Simulation summary

lanthanum sesquioxide (La$_2$O$_3$) (space group Pbcn) by HSE06 => calculated electronic band gap 5.39 eV [expt.: La2O3 (hexagonal, P-3m1): band gap 5.8 eV]
Ca$_2$Ru$_2$O$_7$ (space group Ima2) by r²SCAN => ρ 4.91 g cm⁻³, energy relative to the most stable decomposition products -6 meV per atom, cohesive energy 5.31 eV atom⁻¹
ZnBe2S3 (space group C2) by r2SCAN+rVV10 => ρ 3.13 g cm⁻³, energy relative to the most stable decomposition products 16 meV per atom, cohesive energy 4.25 eV atom⁻¹
Ca$_5$GeP$_2$ (space group Pbcm) by r²SCAN => net magnetization 0.00 μ_B/atom
SrMn$_3$S$_4$ (space group P3$_1$21) by r²SCAN (remark: the magnetic order is undecided) => maximum local magnetic moment 4.15 μB, magnetisation μ$_{0M}$ 0.11 T, energy of the lowest non-ferromagnetic order relative to the ferromagnetic state -166.2 meV per magnetic atom
ordered In$_{0.25}$Al$_{0.75}$N (space group Cm) by r²SCAN => atomic volume 11.6 Å³/atom
Z-phase CrTaN (space group P4/nmm) by r²SCAN => shear modulus μ 181 GPa, elastic modulus 444 GPa
V$_2$SiO$_5$ (space group Fddd) by r2SCAN+U => maximal altermagnetic spin-splitting energy 0.17 eV, average altermagnetic (AM) splitting of opposite-spin bands 0.049 eV, E(lowest non-altermagnetic order) − E(lowest altermagnetic order) 0.8 meV per magnetic atom
LiVMoO$_6$ (space group Cm) by r2SCAN+rVV10 => atomic volume 11.4 Å³/atom
Cr3BO6 (space group Pnma) by derived from the RPA on the spins' coupling (on r2SCAN+U's orbitals) => E$_{FM}$ − E$_{AFM}$ for the lowest antiparallel configuration (RPA) 25 meV per magnetic atom
Ta5N3 (space group Pca21) by r²SCAN => ρ 15.51 g cm⁻³, energy relative to the most stable decomposition products 62 meV per atom, cohesive energy 7.82 eV atom⁻¹, electronic density of states at the Fermi level N(E$_F$) 0.35 per eV per atom
Mn3Cu4Si (space group P-6m2), (11-20) surface by r²SCAN => surface energy 1.44 J m-2